Simulation summary

[PET-MAD-S 1.6 (machine-learned potential)] Ga2InBAs4 (R3m): enthalpy of formation = -0.15 eV atom⁻¹